gaseous La(EtCp)3 by PBE0-D3(BJ) => min. d(La-C) (central atom–ligand) 2.800 angstrom, maximum La-C distance between the central atom and its ligands 2.836 angstrom, intrinsic atomic orbital charge on the central La 1.10 e, q(La) of the central atom from Bader analysis 1.86 e
H transfer from adsorbed CH3OH to adsorbed acac, giving Hacac* + CH3O*, on Ru(10-15), Hacac: acetylacetone (enol), acac: acetylacetonate by rev-vdW-DF2 (remark: this method missed its lab check; a lower minimum lies just before the saddle) => activation energy relative to the separately adsorbed reactants 0.29 eV
gas-phase protolysis MoH2Cp2 + HI → MoH2CpI + CpH by PBE0-D3(BJ)//ωB97X-D3(BJ) (remark: the same calculation in ωB97M-V missed its lab check on activation energies; the saddle lies below the separated products) => activation enthalpy at 298 K relative to the separated reactants on the singlet surface 72.6 kJ/mol
barium-doped Hf0.5Zr0.5O2 in the polar Pca2_1 phase, Ba on 3.12% of cation sites with compensating V_O on 1.56% of O sites, (001) film, -1% biaxial strain, Zr16Hf15BaO63 SQS cell, single domain, axis 1 = long axis, axis 3 ∥ P (fluorite reference) by DFT (r2SCAN) (remark: not checked against measurements) => effective d33 of a film clamped by its substrate, along the film normal -2.77 pm/V